Computed values

r2SCAN+rVV10 with HSE06 band edges predicts that Pm-3n Cr3Si(100) on Fm-3m TbN(100) (remark: this method failed a lab check: a barrier's change between two metals on one substrate; 4f levels left out) has an electron barrier of -0.198 eV and a hole barrier of 0.927 eV.
r2SCAN+rVV10 with HSE06 band edges predicts that a Ni(110) [Fm$\bar{3}$m] contact to Cu$_2$CdSiTe$_4$(110) [I$\bar{4}$2m] (remark: this method failed a lab check: a barrier's change between two metals on one substrate) has an electron barrier of 0.790 eV and a hole barrier of 0.350 eV.
r2SCAN+rVV10 with HSE06 band edges gives LiCl(100) [Fm$\bar{3}$m] covered by K$_3$OI(100) [Pm$\bar{3}$m] a valence offset (film less substrate) of 1.83 eV and a conduction offset (film less substrate) of -3.71 eV.
r2SCAN gives Sc$_2$FeC$_2$ in C2/m, No. 12 a bulk modulus of 122 GPa.